Calculated properties

crystal & system & method & remark & Cl-Hf distance in the product between the atoms that were meant to bond [Å] \\
\hline
amorphous HfO$_2$ with 6.7 F/nm² & ligand transfer F* + NbCl5 → Cl* + NbFCl4, which hands Cl to a top Hf atom (originally bonded to 5 F and 1 O), 1.19 nm² cell & r2SCAN+rVV10 & one patch of a glass that a learned potential made; the ligand ends on another atom; the surface is metastable, as it has a lower form & 3.38 \\